[PET-OMat-S (machine-learned potential)] Li2Ta2Se3S (No. 156): formation energy per atom = -1.1 eV/atom
[GGA-PBEsol] USbS (No. 129): formation energy per atom = -0.9 eV/atom
[OFR2] Mo5RuGe2 (No. 115) (remark: doubtful: it includes the strain energy of another functional's geometry): formation energy per atom = -0.1 eV/atom
[GGA-PBEsol] Li6AsSb (P-6m2): formation energy per atom = -0.7 eV/atom
[GGA-PBEsol] TiIr2B4 (No. 71): formation energy per atom = -0.5 eV/atom
[r2SCAN+rVV10] SnPtSSe3 (Pm): formation energy per atom = -0.5 eV/atom
[r2SCAN+SOC] Pd4Ge (P4/nbm): formation energy per atom = -0.3 eV/atom
[GGA-PBEsol] Tl2PbZn2S4 (C2/m): formation energy per atom = -0.5 eV/atom
[GGA-PBEsol] KNi2Te2 (I4/mmm): formation energy per atom = -0.4 eV/atom
[GGA-PBEsol] Zn2GaMg (No. 51): formation energy per atom = -0.1 eV/atom
[WC] SrMgAg4Sn2 (No. 166) (remark: doubtful: it includes the strain energy of another functional's geometry): formation energy per atom = -0.2 eV/atom
[HSE06+D3(BJ)] Se2I (C2/m): formation energy per atom = -0.1 eV/atom
[r²SCAN] WCoNi2Al4 (No. 123): formation energy per atom = -0.4 eV/atom
[LDA] Mg5Zn (No. 51) (remark: doubtful: it includes the strain energy of another functional's geometry): formation energy per atom = 0.0 eV/atom
[rev-vdW-DF2] V5S2Se4Te4 (P3m1): formation energy per atom = -0.6 eV/atom
[r²SCAN] Sr2LaFe3O9 (No. 164): formation energy per atom = -2.5 eV/atom
[BEEF-vdW] Cs2WOBr5 (I4mm) (remark: doubtful: it includes the strain energy of another functional's geometry): formation energy per atom = -1.5 eV/atom
[SevenNet-0+D3(BJ) (machine-learned potential)] La2InGaC2O2 (P3m1): formation energy per atom = -1.2 eV/atom
[HSE06] SnSTe (Pm), Pm order with 63% unlike pairs (remark: doubtful: it includes the strain energy of another functional's geometry): formation energy per atom = -0.2 eV/atom
[PET-MAD-S 1.6 (machine-learned potential)] Zr3W3Ir2 (No. 25): formation energy per atom = -0.2 eV/atom
[GGA-PBEsol] Sr2PdLiAs2 (No. 59): formation energy per atom = -1.0 eV/atom
[rSCAN] Ag3Cu2NiSn2 (R3m) (remark: doubtful: it includes the strain energy of another functional's geometry): formation energy per atom = 0.1 eV/atom
[optB86b-vdW] Rb4KNaSb2 (No. 187): formation energy per atom = -0.4 eV/atom
[GGA-PBEsol] Ag2HgSiSeTe3 (No. 1): formation energy per atom = 0.0 eV/atom